Calculated properties

Compound	System	Functional	Isotropic part of the ⁴⁷Ti hyperfine tensor [MHz]	⁴⁷Ti anisotropic hyperfine coupling b (A∥ = a + 2b) [MHz]	C_Q(⁴⁷Ti) [MHz]	Voronoi spin population of the atom [electrons]
anatase (TiO2)	substitutional Sn impurity at the Ti site (SnTi), charge +1, spin 1/2, about C2v symmetry, nucleus: Ti with 6 O at 1.81 to 2.13 Å, 2.13 Å from the atom with the most spin, mean of 2 alike	PBEsol on HSE06 geometries	2.33	-0.09	24.5	-0.018